DFT results

Calculations on N on O's site near the interface of amorphous Al2O3 on bixbyite In2O3(001) (2.5 Å into the bixbyite In2O3 from interface 1) with r²SCAN (remark: one site in one model; includes a wider rearrangement of the stack; an unsure charge correction; the same calculation in HSE06 missed its lab check) yield a +5/+4 thermodynamic transition level with respect to the VBM of bixbyite In2O3 of 0.34 eV and a +4/0 thermodynamic transition level with respect to the VBM of bixbyite In2O3 of 0.95 eV.